DFT results

* ordered LaPtSb0.5P0.5 (space group P3m1): r²SCAN reflectance (450 nm) 40 %, reflectance (550 nm) 40 %, reflectance (633 nm) 42 %, reflectance (650 nm) 42 %
* GaY6Se2S3 (space group C2/m): r²SCAN reflectance (450 nm) 32 %, reflectance (550 nm) 33 %, reflectance (633 nm) 38 %, reflectance (650 nm) 38 %
* In2Pd4Zr3 (space group P-3m1): r²SCAN reflectance (450 nm) 43 %, reflectance (550 nm) 47 %, reflectance (633 nm) 49 %, reflectance (650 nm) 50 %
* Y8RhGa2 (space group C2/m): r²SCAN reflectance (450 nm) 46 %, reflectance (550 nm) 52 %, reflectance (633 nm) 54 %, reflectance (650 nm) 55 %
* AlPd4La2Ge3 (space group P-4m2): r²SCAN reflectance (450 nm) 41 %, reflectance (550 nm) 50 %, reflectance (633 nm) 54 %, reflectance (650 nm) 54 %
* Co3ScB (space group Pm-3m): r²SCAN reflectance (450 nm) 50 %, reflectance (550 nm) 53 %, reflectance (633 nm) 55 %, reflectance (650 nm) 56 %
* In5Pt2Ca (space group Immm): r²SCAN reflectance (450 nm) 59 %, reflectance (550 nm) 63 %, reflectance (633 nm) 65 %, reflectance (650 nm) 66 %
* Zn10MgCa (space group Pmmm): r²SCAN reflectance (450 nm) 70 %, reflectance (550 nm) 66 %, reflectance (633 nm) 65 %, reflectance (650 nm) 66 %
* PtDySi (space group Pnma): r²SCAN reflectance (450 nm) 40 %, reflectance (550 nm) 45 %, reflectance (633 nm) 46 %, reflectance (650 nm) 46 %
* SnZn2Ag8 (space group P2/m): r²SCAN reflectance (450 nm) 65 %, reflectance (550 nm) 74 %, reflectance (633 nm) 75 %, reflectance (650 nm) 75 %
* Ir2Y (space group P6_3/mmc): r²SCAN reflectance (450 nm) 58 %, reflectance (550 nm) 62 %, reflectance (633 nm) 63 %, reflectance (650 nm) 62 %
* YCo2Ga2B (space group P4/mmm): r²SCAN reflectance (450 nm) 40 %, reflectance (550 nm) 38 %, reflectance (633 nm) 43 %, reflectance (650 nm) 43 %
* Zn2V3N (space group P4_132): r²SCAN reflectance (450 nm) 53 %, reflectance (550 nm) 52 %, reflectance (633 nm) 56 %, reflectance (650 nm) 57 %
* PdCa4Ge (space group C2/c): r²SCAN reflectance (450 nm) 46 %, reflectance (550 nm) 51 %, reflectance (633 nm) 54 %, reflectance (650 nm) 54 %
* AuPdSr2 (space group P2_1/m): r²SCAN reflectance (450 nm) 44 %, reflectance (550 nm) 48 %, reflectance (633 nm) 53 %, reflectance (650 nm) 53 %
* Ga2Ru2SrB (space group P4/mmm): r²SCAN reflectance (450 nm) 37 %, reflectance (550 nm) 40 %, reflectance (633 nm) 39 %, reflectance (650 nm) 38 %